First-principles data

SevenNet-0 (machine-learned potential) gives Sn5Pb3Si2 (tin lead silicide) (space group Imm2) (biaxial ε_∥ = -3%, (010) plane) (remark: doubtful: it relaxed to a cell whose proportions differ from the given one's by over 8%) a volume of 34.2 Å³ per atom.
PBEsol predicts that CuY2PSe2 (space group I-4m2) (remark: doubtful: the cell is unstable against strain in DFT) has an elastic constant C11 of 80.55 GPa, an elastic constant C12 of 44.16 GPa, an elastic constant C13 of 53.81 GPa, an elastic constant C33 of 65.62 GPa and an elastic constant C44 of -18.97 GPa.
HSE06 predicts that Ca2ZnNSb (space group P2_1/m) (biaxial ε_∥ = -0.5%, (100) plane) has a longest distance from Sb to its first shell of neighbours of 2.571 Å and a strain normal to the (100) plane of 0.323 %.
r2SCAN predicts that YSc3In2N6 (yttrium scandium indium nitride) (space group Amm2) (biaxial ε_∥ = -2.4%, (001) plane) has a longest distance from In to its first shell of neighbours of 2.530 Å and a strain normal to the (001) plane of 2.111 %.
LDA gives HfNbS4 (hafnium niobium sulfide) (space group C2/m) a computed band gap of 0.00 eV.
PBEsol gives rhombohedral BaTiO3 (remark: doubtful: two programs disagree under PBEsol) a static permittivity of 55.1. In experiments on it, the static permittivity is 500 (trigonal perovskite, 173 to 203 K, approximate, below 100 MHz).
SevenNet-l3i5 (machine-learned potential) gives the Cu-In compound Cu3In2 (space group Fddd) a volume of 16.7 Å³ per atom.
rigid-ion Morse (force field) gives Ca2MgO3 (calcium magnesium oxide) (space group P-3m1) a bulk modulus of 130 GPa.
rSCAN predicts that Li4HF3 (space group Pm-3m) (uniaxial strain ∥ [111]: +1.5%) has a mean electron mass of 1.21 electron masses.
HSE06 predicts that the Ir-Ni compound IrNi (space group I4_1/amd) has an energy of formation of 0.08 eV per atom.
r²SCAN+SOC predicts that Ta4Mo3Ir (space group Pmmm) (+1.6% biaxial strain in the (001) plane) has a volume of 16.7 Å³ per atom.
HSE06 gives ScGaTa2O8 (space group Cm) a density of 6.399 g/cm³, a mean distance to the nearest neighbour of 1.912 Å, a lattice constant a of 12.68 Å, a lattice constant b of 3.851 Å, a lattice constant c of 6.732 Å and a β of the conventional cell of 107.3 °.